Simulation summary

At the r²SCAN+U and HSE06 level, barium manganese fluoride (BaMnF5) [P2_12_12_1, no. 19] shows a single-crystal elastic constant C11 of 49.6 GPa, a single-crystal elastic constant C12 of 38.4 GPa, a single-crystal elastic constant C13 of 28.5 GPa, a single-crystal elastic constant C22 of 71.5 GPa, a single-crystal elastic constant C23 of 40.7 GPa and a single-crystal elastic constant C33 of 116 GPa. According to r²SCAN + spin-orbit coupling, SrRh2Ga2 intermetallic [Fddd, no. 70] (remark: The undoped crystal's own electrons and holes change the coefficient by 10 μV/K or more up to 10¹⁹ per cm³ at 300 K, up to 10²⁰ at 600 K and up to 10²¹ at 900 K, and the second set's often at heavier doping and lower temperature too. Those values, of which some even have their sign reversed, hang on the gap, and on giving electrons and holes the same relaxation time. HSE06 gives these bands a gap of 0.05 eV) has an undoped thermopower at room temperature with ∇T along c of -126 μV K⁻¹, an undoped thermopower at 600 K with ∇T along c of -97 μV K⁻¹ and an undoped thermopower at 900 K with ∇T along c of -78 μV K⁻¹.